Calculated properties

formula & system & theory & remark & log10 of the rate constant in s⁻¹ for passage from the adsorbed state through the TS at 25 °C & log10 of the rate constant in s⁻¹ for passage from the adsorbed state through the TS at 250 °C & log10 of the rate constant in s⁻¹ for passage from the adsorbed state through the TS at 600 °C \\
\hline
SiO$_{2}$ (amorphous, free surface OH: 1.4 nm⁻²) & etch step (*O)SiF3 + HF(g) + H2O(g) → *OH + H2O(g) + SiF4(g) (HF breaking the last Si-O back bond, with H2O as the proton's relay; once the site has reacted with 2 HF), at the Si atom initially coordinated to three F at 1.56, 1.57 and 1.58 Å and one O at 1.59 Å, breaking the 1.59 Å bond, 1.45 nm² supercell & transition-state theory on HSE06-D3(BJ)//r2SCAN+rVV10 with a CCSD(T) cluster correction & r2SCAN+rVV10 missed its lab check on barriers; one patch of a glass that a learned potential made; one site of one small amorphous model; the products lie above the transition state; the surface is metastable, as it has a lower form & 1.9 & 5.8 & 7.8 \\